{"formula": "Al_i in a-SiCN:H ([H] = 39 at.%)", "case": "charge state +3, EF at midgap, averaged over the lowest-energy site of each cell", "xc": "HSE06 on r²SCAN geometries", "remark": "not checked against measurements; the glass is a bond-switching model; the glass settled further in some cells", "formation energy with μ_Al set to the energy of an isolated Al atom [eV]": 1.00}
{"formula": "orthorhombic Si₂Ti", "sg": "Fddd, #70", "case": "Geᵢ", "xc": "r2SCAN", "remark": "not checked against measurements; it pushes an atom of Si off its site", "solution energy of Ge relative to bulk Ge [eV]": 2.65}
{"formula": "amorphous phase of HfO₂", "case": "one N2 molecule, guest in the most stable position of one cell, its centre 1.87 Å from the nearest atom of the empty glass, nearest guest–host pair N–O at 2.36 Å", "xc": "r²SCAN on r²SCAN+rVV10 geometries", "remark": "not checked against measurements; a learned potential made the glass; bonds of the glass change; for the intact gas, which may also react with the glass", "ΔE_sol (free gas → dissolved state, negative if exothermic) [eV]": 1.59}
{"formula": "hexagonal CW", "sg": "P6̄m2, #187", "case": "Si_{C}, chemical potentials bounded by the elemental phases or spontaneous vacancy formation, competing compounds not considered", "xc": "optB86b-vdW on r²SCAN geometries", "remark": "not checked against measurements", "solution energy of Si under W-rich conditions, relative to bulk Si [eV]": 3.02, "solution energy of Si under C-rich conditions, relative to bulk Si [eV]": 3.51}
{"formula": "interstitially incorporated Ru in amorphous Ta₃N₅", "case": "charge state +3, EF at midgap, averaged over the lowest-energy site of each cell", "xc": "PBEsol on r²SCAN geometries", "remark": "not checked against measurements; a learned potential made the glass; the glass settled further in some cells", "solution energy relative to bulk Ru [eV]": -0.36, "formation energy with μ_Ru set to the energy of an isolated Ru atom [eV]": -8.13}
{"formula": "interstitially incorporated Al in amorphous Zn₂SiO₄", "case": "charge state +1, EF at midgap, averaged over the lowest-energy site of each cell", "xc": "HSE06 on r²SCAN geometries", "remark": "not checked against measurements; a learned potential made the glass; charge or spin leaves the guest in some cells", "formation energy with μ_Al set to the energy of an isolated Al atom [eV]": -7.29}
{"formula": "tetragonal Al₂Cu", "sg": "I4/mcm, #140", "case": "Rh_{Al}", "xc": "RPBE on r²SCAN geometries", "remark": "not checked against measurements", "E_sol(Rh), μ_Rh = E_bulk(Rh), μ_Al = E_bulk(Al) [eV]": -0.52}
{"formula": "amorphous Si₄₆N₃₂C₂₆H₂₈ (SiCN:H, [H] = 21 at.%)", "case": "one triplet O2 molecule, guest in the most stable position of one cell, its centre 2.54 Å from the nearest atom of the empty glass, nearest guest–host pair O–H at 2.47 Å", "xc": "PBE0-D3(BJ) on r²SCAN+rVV10 geometries", "remark": "not checked against measurements; the glass is a bond-switching model; the search can miss sites where the gas takes an electron or reacts; for the intact gas, which may also react with the glass", "ΔE_sol (free gas → dissolved state, negative if exothermic) [eV]": -0.24}
{"formula": "interstitially incorporated Si in amorphous Ti₄₂C₁₇N₄₁", "case": "seeded in the largest open-volume sites and relaxed, site-averaged", "xc": "PBEsol on r²SCAN geometries", "remark": "not checked against measurements; a learned potential made the glass", "solution energy relative to bulk Si [eV]": -0.22}
{"formula": "TiTaN2", "sg": "I41/amd", "case": "Cu on N's site, an ordered alloy", "xc": "r2SCAN", "remark": "not checked against measurements", "heat of solution of copper (references: bulk Cu, N₂) [eV]": 5.63}
{"formula": "tetragonal Al₃Ru₂", "sg": "I4/mmm, #139", "case": "one Cl atom captured by the Ru monovacancy, Cl coordination: 4 Ru + 5 Al, one Al shifted from Al site to Ru site, includes vacancy creation, reference states: gaseous Cl₂ for Cl, pure element for removed Ru", "xc": "r²SCAN+rVV10 on rescaled r²SCAN geometries", "remark": "not checked against measurements", "energy of solution ΔE_sol (ZPE not included) [eV]": 3.66, "heat of solution with the ZPE correction calculated in r2SCAN [eV]": 3.70}
{"formula": "interstitially incorporated Ru in amorphous Si₂N₂O", "case": "charge state +1, EF at midgap, averaged over the lowest-energy site of each cell", "xc": "DD-PBE0 on r²SCAN geometries", "remark": "not checked against measurements; a learned potential made the glass; the guest binds to a flaw of the glass in some cells; the glass settled further in some cells", "formation energy with μ_Ru set to the energy of an isolated Ru atom [eV]": -2.14}
{"formula": "trigonal CTa₂", "sg": "P3̄m1, #164", "case": "Agᵢ", "xc": "RPBE on r²SCAN geometries", "remark": "not checked against measurements; a lower, disordered structure isn't counted", "solution energy of Ag relative to bulk Ag [eV]": 8.11}
{"formula": "interstitial Cu in amorphous SiOCN containing 11% H", "case": "charge state +2, EF at midgap, averaged over the lowest-energy site of each cell", "xc": "PBEsol on r²SCAN geometries", "remark": "not checked against measurements; the glass is a bond-switching model", "solution energy relative to bulk Cu [eV]": 4.73, "formation energy with μ_Cu set to the energy of an isolated Cu atom [eV]": 0.66}
{"formula": "amorphous phase of Si₄O₅N₂", "case": "one Xe atom, guest in the most stable position of one cell, its centre 2.83 Å from the nearest atom of the empty glass, nearest guest–host pair Xe–O at 3.00 Å", "xc": "r²SCAN on r²SCAN+rVV10 geometries", "remark": "not checked against measurements; a learned potential made the glass", "ΔE_sol (free gas → dissolved state, negative if exothermic) [eV]": 0.82}
{"formula": "interstitially incorporated Ag in amorphous W₄N", "case": "seeded in the largest open-volume sites and relaxed, site-averaged", "xc": "r2SCAN", "remark": "not checked against measurements; a learned potential made the glass; the glass settled further at some sites", "solution energy relative to bulk Ag [eV]": 1.88}
{"formula": "interstitially incorporated Mo in amorphous Ru₅₀Zr₅₀", "case": "seeded in the largest open-volume sites and relaxed, site-averaged", "xc": "RPBE on r²SCAN geometries", "remark": "not checked against measurements; a learned potential made the glass", "solution energy relative to bulk Mo [eV]": 0.93}
{"formula": "Li interstitial in hydrogenated amorphous silicon nitride (a-SiN:H, 20 at.% H)", "case": "charge state +1, EF at midgap, averaged over the lowest-energy site of each cell", "xc": "r2SCAN", "remark": "not checked against measurements; the glass is a bond-switching model; the glass settled further in some cells", "solution energy relative to bulk Li [eV]": -1.15, "formation energy with μ_Li set to the energy of an isolated Li atom [eV]": -2.72}
{"formula": "amorphous SiO2 of ordinary density, built by bond switching", "case": "one CO2 molecule, at one cell's lowest site, centred 2.97 Å from the nearest atom of the undisturbed glass, closest contact C to O 2.98 Å", "xc": "PBE0-D3(BJ) on r²SCAN+rVV10 geometries", "remark": "not checked against measurements; the glass is a bond-switching model", "ΔE_sol (free gas → dissolved state, negative if exothermic) [eV]": -0.46}
{"formula": "tetragonal Al₃Ti", "sg": "I4/mmm, #139", "case": "Hf_{Al}, most favorable crystallographically distinct site, rich conditions limited only by the pure elements or spontaneous vacancies, no other intermetallics or compounds included", "xc": "RPBE on r²SCAN geometries", "remark": "not checked against measurements", "solution energy of Hf under Ti-rich conditions, relative to bulk Hf [eV]": 0.00, "solution energy of Hf under Al-rich conditions, relative to bulk Hf [eV]": 0.52}
{"formula": "trigonal NNb₂", "sg": "P3̄1m, #162", "case": "Al_{N}, most stable of the symmetry-inequivalent sites", "xc": "r2SCAN", "remark": "not checked against measurements", "heat of solution of aluminum (references: bulk Al, N₂) [eV]": 6.55}
{"formula": "tetragonal NTi₂", "sg": "P4₂/mnm, #136", "case": "Sn_{N}, chemical potentials bounded by the elemental phases or spontaneous vacancy formation, competing compounds not considered", "xc": "optB86b-vdW on r²SCAN geometries", "remark": "not checked against measurements", "solution energy of Sn under Ti-rich conditions, relative to bulk Sn [eV]": 5.26, "solution energy of Sn under N-rich conditions, relative to bulk Sn [eV]": 9.61}
{"formula": "amorphous silicon oxyfluoride (SiOF) whose F atomic fraction is 7% (represented by Si₃₆F₈O₆₈)", "case": "one Xe atom, guest in the most stable position of one cell, its centre 2.98 Å from the nearest atom of the empty glass, nearest guest–host pair Xe–F at 3.19 Å", "xc": "rev-vdW-DF2 on r²SCAN+rVV10 geometries", "remark": "not checked against measurements; the glass is a bond-switching model", "ΔE_sol (free gas → dissolved state, negative if exothermic) [eV]": -0.18}
{"formula": "interstitially incorporated Ta in amorphous TiN", "case": "seeded in the largest open-volume sites and relaxed, site-averaged", "xc": "RPBE on r²SCAN geometries", "remark": "not checked against measurements; a learned potential made the glass", "solution energy relative to bulk Ta [eV]": 0.05}
{"formula": "amorphous phase of Ga₂O₃", "case": "one H2 molecule, guest in the most stable position of one cell, its centre 2.31 Å from the nearest atom of the empty glass, nearest guest–host pair H–O at 2.18 Å", "xc": "PBE0-D3(BJ) on r²SCAN+rVV10 geometries", "remark": "not checked against measurements; a learned potential made the glass; for the intact gas, which may also react with the glass; a lower site may be missing", "ΔE_sol (free gas → dissolved state, negative if exothermic) [eV]": 0.22}
{"formula": "hydrogenated amorphous carbon (a-C:H, 36 at.% H, C₉₆H₅₄ cell)", "case": "one Ar atom, guest in the most stable position of one cell, its centre 2.64 Å from the nearest atom of the empty glass, nearest guest–host pair Ar–H at 2.68 Å", "xc": "r²SCAN+rVV10", "remark": "not checked against measurements; the glass is a bond-switching model", "ΔE_sol (free gas → dissolved state, negative if exothermic) [eV]": -0.28, "solution-energy zero-point correction ΔE_ZPE [eV]": 0.01}
{"formula": "an extra Al atom in amorphous Ga2O3", "case": "charge +3, Fermi level at mid-gap, mean over cells' lowest sites", "xc": "HSE06 on r²SCAN geometries", "remark": "not checked against measurements; a learned potential made the glass", "formation energy with μ_Al set to the energy of an isolated Al atom [eV]": -10.33}
{"formula": "PSG with a 1:8 P:Si atomic ratio (modeled as Si₃₂P₄O₇₄)", "case": "one HCl molecule, guest in the most stable position of one cell, its centre 2.68 Å from the nearest atom of the empty glass, nearest guest–host pair H–O at 1.59 Å", "xc": "PBE0-D3(BJ) on r²SCAN+rVV10 geometries", "remark": "not checked against measurements; the glass is a bond-switching model; for the intact gas, which may also react with the glass", "ΔE_sol (free gas → dissolved state, negative if exothermic) [eV]": -0.34}
{"formula": "W2C", "sg": "P-31m", "case": "Al on W's site", "xc": "RPBE on r²SCAN geometries", "remark": "not checked against measurements", "E_sol(Al), μ_Al = E_bulk(Al), μ_W = E_bulk(W) [eV]": 0.21}
{"formula": "cubic AlRu", "sg": "Pm3̄m, #221", "case": "Clᵢ, energetically preferred site, Cl with 2 Al and 4 Ru neighbors, HCl as the Cl source, H₂ released", "xc": "r2SCAN", "remark": "not checked against measurements", "energy of solution ΔE_sol (ZPE not included) [eV]": 5.59, "dissolution energy including zero-point vibrational energy [eV]": 5.62}
{"formula": "tetragonal AlN₂Ti", "sg": "I4₁/amd, #141", "case": "one O atom captured by the Al monovacancy, O next to 2 Al and 3 Ti and 1 N, host N displaced off the lattice sites, including the vacancy's formation, O taken from H2O with release of H2, removed Al referred to the pure element", "xc": "r2SCAN", "remark": "not checked against measurements; a site further from the vacancy may bind it more", "energy of solution ΔE_sol (ZPE not included) [eV]": 4.13, "dissolution energy including zero-point vibrational energy [eV]": 3.92}
{"formula": "extra aluminum atom in amorphous hydrogenated silicon carbide (a-SiC:H) with H content of 42%", "case": "charge state +1, EF at midgap, averaged over the lowest-energy site of each cell", "xc": "r²SCAN+rVV10 on r²SCAN geometries", "remark": "not checked against measurements; the glass is a bond-switching model", "solution energy relative to bulk Al [eV]": 1.51, "formation energy with μ_Al set to the energy of an isolated Al atom [eV]": -2.23}